First-principles data

HSEsol gives N substituting for O (3-fold site) in BaV3O8 [R-3] (1 in 24) a net spin moment of the cell of 2 μB and a largest spin moment on one atom of 0.813 μB. DFT-r2SCAN predicts that copper replacing magnesium (4-fold site) in Mg3Nb6O11 [P-3m1] (1 in 6) (remark: doubtful) has a net spin moment of the cell of 0.352 μB and a largest spin moment on one atom of 0.104 μB. DFT-PBEsol gives neutral antisite bismuth on the magnesium sublattice in Na3Mg2BiO6 [C2/m] (36-atom cell) a net spin moment of the cell of 0.977 μB and a largest spin moment on one atom of 0.139 μB. DFT-PBEsol predicts that niobium replacing indium in indium disilicate (In2Si2O7) [C2/m] (1 in 6) (remark: doubtful: the moment doesn't fit the electron count, so bands are partly filled on this k-mesh) has a net spin moment of the cell of 1.332 μB and a largest spin moment on one atom of 0.946 μB. OFR2 gives manganese replacing aluminum in B1 aluminum nitride (1 in 16) a net spin moment of the cell of 2 μB and a largest spin moment on one atom of 1.840 μB. HSE06+D3(BJ) gives a neutral Cl vacancy in TiClI2 [Ama2] (32-atom cell) (remark: doubtful: the run may have ended in a false, metastable or unconverged electronic or spin state) a net spin moment of the cell of 5 μB and a largest spin moment on one atom of 0.958 μB. GAM predicts that a neutral native phosphorus interstitial in ordered In0.4Al0.6P0.4As0.6 [C2] (30-atom cell) has a net spin moment of the cell of 1 μB and a largest spin moment on one atom of 0.264 μB. DFT-HSE06 gives potassium replacing barium (site 1 of 2) in Ba3ScIr2O9 [P-3m1] (1 in 6) a net spin moment of the cell of 7 μB and a largest spin moment on one atom of 1.048 μB. DFT-r2SCAN gives a neutral Cd vacancy (site 4 of 4) in Cd4HgZn3Se8 [P3m1] (48-atom cell) (remark: doubtful) a net spin moment of the cell of 0.222 μB and a largest spin moment on one atom of 0.051 μB. DFT-PBEsol gives a neutral indium vacancy in YSc2InN4 [Cmmm] (32-atom cell) (remark: doubtful: the moment doesn't fit the electron count, so bands are partly filled on this k-mesh) a net spin moment of the cell of 1.593 μB and a largest spin moment on one atom of 0.323 μB. DFT (LDA) predicts that aluminum replacing tin in Cd2HfSnO6 [R3] (1 in 4) (remark: doubtful: the moment doesn't fit the electron count, so bands are partly filled on this k-mesh) has a net spin moment of the cell of 0.778 μB and a largest spin moment on one atom of 0.083 μB. DFT-r2SCAN gives Ge substituting for P (site 1 of 2) in Ga4P2AsSb [P2221] (1 in 8) (remark: doubtful) a net spin moment of the cell of 0.222 μB and a largest spin moment on one atom of 0.048 μB. DFT-r2SCAN predicts that a neutral germanium vacancy in Cs2GeAs2 [Ibam] (30-atom cell) has a net spin moment of the cell of 4 μB and a largest spin moment on one atom of 0.424 μB. DFT-PBEsol predicts that Ta substituting for Sc in wolframite-type ScNbO4 [P2/c] (1 in 4) has a net spin moment of the cell of 1.93 μB and a largest spin moment on one atom of 0.268 μB. DFT (LDA) gives a neutral gallium vacancy (site 3 of 6) in InGa6As6Sb [Cm] (42-atom cell) (remark: doubtful) a net spin moment of the cell of 0.240 μB and a largest spin moment on one atom of 0.062 μB. DFT-PBEsol gives neutral antisite lead on the tellurium sublattice in ordered PbS0.5Te0.5 [R-3m] (32-atom cell) (remark: doubtful: the moment doesn't fit the electron count, so bands are partly filled on this k-mesh) a net spin moment of the cell of 1.493 μB and a largest spin moment on one atom of 0.237 μB. r²SCANh gives iridium replacing ruthenium in B20 ruthenium monosilicide (1 in 16) a net spin moment of the cell of 1 μB and a largest spin moment on one atom of 0.196 μB. optB88-vdW gives a neutral O interstitial in KCr3O8 [P-1] (36-atom cell) a net spin moment of the cell of 9 μB and a largest spin moment on one atom of 2.482 μB. DFT-PBEsol gives tungsten replacing uranium in Ba2UCoO6 [Fm-3m] (1 in 4) a net spin moment of the cell of 12 μB and a largest spin moment on one atom of 2.416 μB. DFT-PBEsol predicts that manganese replacing nickel (site 1 of 2) in cesium nickel fluoride (CsNiF3) [R3m] (1 in 6) has a net spin moment of the cell of 7 μB and a largest spin moment on one atom of 4.288 μB. r²SCAN+D3(BJ) gives a neutral scandium vacancy (site 2 of 4) in YSc4AlN6 [Pm] (24-atom cell) (remark: doubtful: the moment doesn't fit the electron count, so bands are partly filled on this k-mesh) a net spin moment of the cell of 1.777 μB and a largest spin moment on one atom of 0.329 μB. DFT-r2SCAN gives a neutral arsenic vacancy (site 1 of 6) in GaAl2As3 [Pm] (24-atom cell) (remark: doubtful) a net spin moment of the cell of 0.258 μB and a largest spin moment on one atom of 0.038 μB. DFT-r2SCAN gives a neutral copper vacancy (site 1 of 2) in Cu2In2SiS6 [Cc] (44-atom cell) (remark: doubtful) a net spin moment of the cell of 0.375 μB and a largest spin moment on one atom of 0.157 μB. DFT-r2SCAN predicts that iron replacing tantalum (site 1 of 2) in β-bismuth tantalate (1 in 4) has a net spin moment of the cell of 3 μB and a largest spin moment on one atom of 2.252 μB.